Computed values

Calculations on the Ba2AgIn2(010) surface [C2/m] (5.2 Å slab) with DFT-r2SCAN yield a mean density of states in a window of roughly ±0.2 eV centred on EF of 0.773 states/eV per atom. With BLYP, we obtain for a (110)-oriented slab of tin (around 8 angstroms thick, outermost tin swapped out for silicon) (remark: doubtful) a mean density of states in a window of roughly ±0.2 eV centred on EF of 0.502 states/eV per atom. With HSEsol, we obtain for the (100) surface of Pd4Ag3Ga [I4/mmm] (8.3 Å film) a mean density of states in a window of roughly ±0.2 eV centred on EF of 0.218 states/eV per atom. With DFT-r2SCAN, we obtain for the PtNi4(110) surface [I4/m] (8.0 Å slab) a mean density of states in a window of roughly ±0.2 eV centred on EF of 1.159 states/eV per atom, a spin polarisation near the Fermi level of -70.15 % and a largest on-site spin moment of 1.034 μB. Calculations on the (11-20) surface of Zr4ZnGaC2 [P-6m2] (4.9 Å film) with DFT-HSE06 yield a mean density of states in a window of roughly ±0.2 eV centred on EF of 0.623 states/eV per atom. Calculations on ScAlGe [P4/nmm] with DFT-HSE06 yield a mean density of states in a window of roughly ±0.2 eV centred on EF of 0.418 states/eV per atom. With DFT-PBEsol, we obtain for DyNiSi2 [Cmcm] (remark: not the ground state) a mean density of states in a window of roughly ±0.2 eV centred on EF of 1.894 states/eV per atom, a spin polarisation near the Fermi level of -79.85 % and a largest on-site spin moment of 4.760 μB. Calculations on the MoAlSb(100) surface [I4mm] (5.2 Å slab) with DFT-r2SCAN yield a mean density of states in a window of roughly ±0.2 eV centred on EF of 0.769 states/eV per atom.